DFT results

Q: What does DFT-PBEsol give for K2Li2TiSe4 in #21 (+0.75% [100]/[001] shear strain)?
A: The strain-induced change in total energy is 0.054 meV/atom and the σ_shear is 0.089 GPa.